Computed values

DD-RSH-CAM predicts that interstitial Ge in Bi4Ge3O12 in I-43d has a (+4/+2) charge transition level above the VBM of 3.14 eV, a (+4/+2) charge transition level below the CBM of 2.95 eV, a (+2/0) charge transition level above the VBM of 3.58 eV, a (+2/0) charge transition level below the CBM of 2.51 eV, a (0/−2) charge transition level above the VBM of 4.76 eV and a (0/−2) charge transition level below the CBM of 1.33 eV. HSE06 gives the point defect Al_{Sn} in Cd2SnGeP4 in I-4 (remark: further charges may be stable) a (+1/−1) charge transition level above the VBM of 0.03 eV and a (+1/−1) charge transition level below the CBM of 1.37 eV. r²SCAN+rVV10 with HSE06 band edges predicts that the point defect V_{As} in arsenic triselenide (As2Se3) in P-1 (2i site at (0.06, 0.13, 0.16)) (remark: further charges may be stable; From another starting structure this defect rearranged the whole cell, so a lower form exists, its energies are upper limits, and its levels may be wrong) has a (+1/0) charge transition level above the VBM of 0.50 eV, a (+1/0) charge transition level below the CBM of 1.40 eV, a (0/−1) charge transition level above the VBM of 0.59 eV, a (0/−1) charge transition level below the CBM of 1.31 eV, a (−1/−3) charge transition level above the VBM of 1.69 eV and a (−1/−3) charge transition level below the CBM of 0.21 eV. DD-RSH-CAM predicts that Cd on Se's site in MgCdSe2 in P-4m2 (remark: further charges may be stable) has a (+2/+1) charge transition level above the VBM of 2.25 eV, a (+2/+1) charge transition level below the CBM of 0.95 eV, a (+1/0) charge transition level above the VBM of 2.59 eV and a (+1/0) charge transition level below the CBM of 0.61 eV. r²SCAN with HSE06 band edges gives the point defect Ba_{i} in BaIn2O4 in P2_1/m (remark: further charges may be stable) a (+2/+1) charge transition level above the VBM of 3.58 eV, a (+2/+1) charge transition level below the CBM of 0.12 eV, a (+1/0) charge transition level above the VBM of 3.67 eV and a (+1/0) charge transition level below the CBM of 0.03 eV. r2SCAN predicts that Al vacancy in α-Al2O3 in R-3c (remark: v_Al can rearrange into a lower defect) has a (0/−1) charge transition level above the VBM of 0.79 eV, a (−1/−2) charge transition level above the VBM of 1.02 eV and a (−2/−3) charge transition level above the VBM of 1.31 eV. HSE06 predicts that the point defect V_{Zn} in orthorhombic zinc silicon nitride (remark: further charges may be stable) has a (+4/+1) charge transition level above the VBM of 0.09 eV, a (+4/+1) charge transition level below the CBM of 4.74 eV, a (+1/0) charge transition level above the VBM of 0.70 eV, a (+1/0) charge transition level below the CBM of 4.13 eV, a (0/−1) charge transition level above the VBM of 1.14 eV and a (0/−1) charge transition level below the CBM of 3.69 eV. r²SCAN with HSE06 band edges predicts that the point defect Cr_{Te} in BaGeTeO6 in P312 has a (+2/+1) charge transition level above the VBM of 0.79 eV, a (+2/+1) charge transition level below the CBM of 4.24 eV, a (+1/0) charge transition level above the VBM of 0.90 eV, a (+1/0) charge transition level below the CBM of 4.13 eV, a (0/−1) charge transition level above the VBM of 2.46 eV and a (0/−1) charge transition level below the CBM of 2.57 eV. r2SCAN gives Sn on Zn's site next to Sn on Zn's site in wurtzite ZnO in P63mc (remark: at or just beyond a band edge in HSE06) a (+2/0) charge transition level above the VBM of 1.66 eV. r²SCAN with HSE06 band edges gives the point defect Bi_{Er} in ErBi2O4Cl in P4/mmm (remark: further charges may be stable; 4f levels left out) a (+2/+1) charge transition level above the VBM of 0.72 eV, a (+2/+1) charge transition level below the CBM of 1.73 eV, a (+1/0) charge transition level above the VBM of 0.81 eV and a (+1/0) charge transition level below the CBM of 1.64 eV. HSE06 gives the (V_{Si}–F_{O}) defect complex in zircon-type hafnium silicate (remark: F_O–v_Si(+1) can rearrange into a lower defect; the host may rearrange around F_O–v_Si(+1); the host may rearrange around F_O–v_Si(0); F_O–v_Si can rearrange into a lower defect) a (+1/0) charge transition level above the VBM of 1.85 eV and a (+1/0) charge transition level below the CBM of 5.39 eV. PBE0 gives the (W_{Hf}–Sn_{Hf}) defect complex in monoclinic hafnium oxide in P2_1/c a (+2/+1) charge transition level above the VBM of 3.31 eV, a (+1/0) charge transition level above the VBM of 3.91 eV, a (0/−2) charge transition level above the VBM of 4.88 eV and a (−2/−3) charge transition level above the VBM of 5.84 eV.